{"formula": "SrAs2Se3S", "sg": "P1", "xc": "HSE06", "remark": "doubtful: it includes the strain energy of another functional's geometry", "energy of mixing from SrAs2S4 and SrAs2Se4 in the P1 structure [meV/atom]": -10.93}